Computed values

| formula | symmetry | method | remark | magnetization M [μ_B/atom] |
|---|---|---|---|---|
| In1 Ir1 O5 Ti1 | Cc | r2SCAN+U | - | 0.00 |
| Pd2Au2MoTe5 | C2/m | r2SCAN+rVV10 | - | 0.00 |
| Mn3Fe4Pd | P4mm | r2SCAN | - | 0.00 |
| Al1 Co3 Ru4 | Im-3m | r2SCAN | - | 1.39 |
| As2 Ca2 Hg1 Pt1 | Pmmn | r2SCAN | - | 0.00 |
| Cu6 In1 P3 | P4/nmm | r2SCAN+rVV10 | - | 0.00 |
| As7 Cs3 | F-43m | HSE06 | - | 0.00 |
| B2 Ni1 Os4 Sc2 Ta1 | P4/mbm | r2SCAN | - | 0.00 |
| Al1 As3 Ga2 S2 Zn2 | R3m | HSE06 | - | 0.00 |
| BeP | F-43m | r2SCAN | - | 0.00 |
| SiO2 | Ia-3d | HSE06 | - | 0.00 |
| Fe3 N1 S2 | Imm2 | r2SCAN | - | 0.00 |
| Pd13 S2 | P-1 | r2SCAN | - | 0.00 |
| Hf1 In1 P1 Se6 | P6322 | r2SCAN+rVV10 | - | 0.00 |
| Bi1 O7 Ru1 Ta1 | P1 | r2SCAN+rVV10 | the magnetic order is undecided | 0.03 |
| Fe2 H1 Pt1 | I4mm | r2SCAN | - | 0.00 |
| MoRh2Cu | C2/m | r2SCAN | - | 0.00 |
| Ag1 F2 Na1 | P3m1 | r2SCAN | - | 0.00 |
| Ag1 Ru1 V2 | P4/mmm | r2SCAN | the magnetic order is undecided | 0.42 |
| NiCoSnS4 | P3m1 | r2SCAN+rVV10 | - | 0.00 |
| S5 Y3 | P2 | r2SCAN+rVV10 | - | 0.00 |
| Cu1 O3 Ru1 | R-3m | r2SCAN+U | the magnetic order is undecided | 0.30 |
| Be1 Hg1 Se2 | P42/m | r2SCAN+rVV10 | - | 0.00 |
| Pt4Au5P | P-3m1 | r2SCAN | - | 0.00 |
| Fe1 S5 Y2 | I4/mmm | r2SCAN+rVV10 | - | 0.00 |
| Ni2 O5 Pd1 Sn1 | C2/c | r2SCAN+U+rVV10 | - | 0.00 |
| LiWO3 | Cc | r2SCAN+U | the magnetic order is undecided | 0.20 |
| Co2 Pd2 Te1 | Fdd2 | PBEsol | - | 0.65 |
| GeIrF8 | Cc | r2SCAN+rVV10 | the magnetic order is undecided | 0.00 |
| Fe1 La1 Mo1 O6 Sr1 | P21 | r2SCAN+U | the magnetic order is undecided | 0.30 |
| Ba1 Co1 N1 | P42/mmc | r2SCAN | - | 0.00 |
| Ba3 N3 Y1 | C2/m | r2SCAN | - | 0.00 |